{"formula": "surface reaction C2H5(a) → CH3(a) + CH2(a) on (Sc,Si)-terminated ScSi(010) in the c < a < b axis convention", "xc": "r2SCAN+rVV10//rev-vdW-DF2", "remark": "the same calculation in rev-vdW-DF2 missed its lab check", "barrier height from the adsorbed reactant to the transition state [eV]": 2.19}
{"formula": "P2* → 2 P* on Al/Sc-terminated Al3Sc(111)", "xc": "rev-vdW-DF2", "remark": "this method missed its lab check", "barrier height from the adsorbed reactant to the transition state [eV]": 0.43}
{"formula": "dissociation of adsorbed CH3NH into adsorbed CH3N and adsorbed H on the Si-terminated (021) surface of C49-TiSi2 (indexed with a < c < b)", "xc": "optB88-vdW//rev-vdW-DF2", "remark": "the same calculation in rev-vdW-DF2 missed its lab check", "barrier height from the adsorbed reactant to the transition state [eV]": 1.12}
{"formula": "decomposition of adsorbed CHCHCH to adsorbed C2H2 and adsorbed CH on Al/Ni-terminated NiAl(110)", "xc": "optB88-vdW//rev-vdW-DF2", "remark": "the same calculation in rev-vdW-DF2 missed its lab check", "barrier height from the adsorbed reactant to the transition state [eV]": 1.05}
{"formula": "fragmentation of surface-bound SiH2N(CH3)2 into surface-bound N(CH3)2 and SiH2 on the silicon-terminated (10-11) face of MoSi2 in its hexagonal form", "xc": "RPBE//rev-vdW-DF2", "remark": "the surface itself rearranges; further bonds break past the saddle", "barrier height from the adsorbed reactant to the transition state [eV]": 0.39}
{"formula": "the reaction COH* → OH* + C* on Si-terminated NbSi2(10-12)", "xc": "r2SCAN+rVV10//rev-vdW-DF2", "remark": "the same calculation in rev-vdW-DF2 missed its lab check", "barrier height from the adsorbed reactant to the transition state [eV]": 0.70}
{"formula": "CNH* → NH* + C* on Rh(111)", "xc": "optB88-vdW//rev-vdW-DF2", "remark": "the same calculation in rev-vdW-DF2 missed its lab check", "barrier height from the adsorbed reactant to the transition state [eV]": 1.55}
{"formula": "CHCHO* → HCO* + CH* on Ni(111)", "xc": "RPBE//rev-vdW-DF2", "barrier height from the adsorbed reactant to the transition state [eV]": 0.85}
{"formula": "ring-opening step cyclo[C(CH3)(O)CHCHCHCH]* -> CH3C(O)CHCHCHCH* on the Ir(211) surface", "xc": "RPBE//rev-vdW-DF2", "barrier height from the adsorbed reactant to the transition state [eV]": 1.18}
{"formula": "Zn(C2H5)2Cl* → Zn(C2H5)Cl* + C2H5* on Ru(0001)", "xc": "r2SCAN+rVV10//rev-vdW-DF2", "remark": "the same calculation in rev-vdW-DF2 missed its lab check; a reactant or product has no intact minimum; further bonds break past the saddle", "barrier height from the adsorbed reactant to the transition state [eV]": 0.11}
{"formula": "Co/Si-terminated CoSi(100): SiCl2OC(CH3)(CHC(CH3)(O))* -> acac* + SiCl2*", "case": "acac: acetylacetonate", "xc": "RPBE//rev-vdW-DF2", "barrier height from the adsorbed reactant to the transition state [eV]": 0.74}
{"formula": "the reaction CH2CHC* → CHCHC* + H* on Si-terminated ZrSi2(021) (axes c < a < b)", "xc": "RPBE//rev-vdW-DF2", "barrier height from the adsorbed reactant to the transition state [eV]": 1.07}
{"formula": "reaction MoCp(CO)2* → Mo(CO)2* + (Cp)* on Mo(110) precovered with 11.4 O per nm²", "case": "1.75 nm² cell", "xc": "RPBE//rev-vdW-DF2", "remark": "the layer has a lower arrangement that the search missed; the barrier may be far too high, as the path may not begin at the reactant's lowest pose", "barrier height from the adsorbed reactant to the transition state [eV]": 4.03}
{"formula": "CH3NCH2(a) → CH3NCH(a) + H(a) on CoAl(110)-Al/Co", "xc": "optB88-vdW//rev-vdW-DF2", "remark": "the same calculation in rev-vdW-DF2 missed its lab check", "barrier height from the adsorbed reactant to the transition state [eV]": 0.06, "E_a,app (from the gas-phase reactant) [eV]": -1.82}
{"formula": "elementary step SiClCH2CHCH2* → SiCH2CHCH2* + Cl* on the Ni-terminated (100) surface of δ-Ni2Si (axes b < a < c)", "xc": "rev-vdW-DF2", "remark": "this method missed its lab check", "barrier height from the adsorbed reactant to the transition state [eV]": 0.30}
{"formula": "cleavage of hydrogen from surface-bound CH3O, with HCHO and H both staying adsorbed, on Al3Ti(110) terminated by aluminum", "xc": "RPBE//rev-vdW-DF2", "barrier height from the adsorbed reactant to the transition state [eV]": 1.72}
{"formula": "the reaction SiCl2OC(CH3)(CHC(CH3)(O))* → acac* + SiCl2* on Ni/Si-terminated NiSi(111)", "case": "acac: acetylacetonate", "xc": "r2SCAN+rVV10//rev-vdW-DF2", "remark": "the same calculation in rev-vdW-DF2 missed its lab check; the surface itself rearranges", "barrier height from the adsorbed reactant to the transition state [eV]": 1.22}
{"formula": "cleavage of chlorine from surface-bound SiCl2F, with SiClF and Cl both staying adsorbed, on Mo3Si(110) terminated by silicon", "xc": "optB88-vdW//rev-vdW-DF2", "remark": "the same calculation in rev-vdW-DF2 missed its lab check", "barrier height from the adsorbed reactant to the transition state [eV]": 0.39}
{"formula": "the reaction CH3NC(CH2)NCH3* → CH3NC(CH2)NCH2* + H* on Si-terminated MnP-type RhSi(011) (axes b < a < c)", "xc": "rev-vdW-DF2", "remark": "this method missed its lab check", "barrier height from the adsorbed reactant to the transition state [eV]": 0.97}
{"formula": "elementary step CH3NC(CH2)NCH3* → CH3NCNCH3* + CH2* over the Si termination of CoSi2(111) covered by an additional 16.1 Si atoms per nm²", "case": "1.12 nm² cell", "xc": "r2SCAN+rVV10//rev-vdW-DF2", "remark": "the same calculation in rev-vdW-DF2 missed its lab check on clean surfaces' barriers; the barrier may be too high, as the path starts above the reactants' lowest state; the surface itself rearranges", "barrier height from the adsorbed reactant to the transition state [eV]": 2.15, "E_a,rev (from separately adsorbed products) [eV]": 0.98}
{"formula": "reaction Hf(N(CH3)2)3N* → Hf(N(CH3)2)3* + N* on Hf/N-terminated HfN(100)", "xc": "r2SCAN+rVV10//rev-vdW-DF2", "remark": "the same calculation in rev-vdW-DF2 missed its lab check; the program warned about an electronic state", "barrier height from the adsorbed reactant to the transition state [eV]": 3.04}
{"formula": "the reaction CH2CH* → CH2C* + H* on Al-terminated RuAl(100)", "xc": "optB88-vdW//rev-vdW-DF2", "remark": "the same calculation in rev-vdW-DF2 missed its lab check", "barrier height from the adsorbed reactant to the transition state [eV]": 1.07}
{"formula": "the reaction CH3CH2OH* → CH2CH2OH* + H* on W(110)", "xc": "rev-vdW-DF2", "remark": "this method missed its lab check", "barrier height from the adsorbed reactant to the transition state [eV]": 0.65, "E_a,app (from the gas-phase reactant) [eV]": -0.32}
{"formula": "the reaction Al(C2H5)3Cl* → Al(C2H5)2Cl* + C2H5* on Al-terminated γ-TiAl(110)", "xc": "r2SCAN+rVV10//rev-vdW-DF2", "remark": "the same calculation in rev-vdW-DF2 missed its lab check; only an estimate, as no saddle converged; the slab's lower magnetic state isn't used", "barrier height from the adsorbed reactant to the transition state [eV]": 0.52}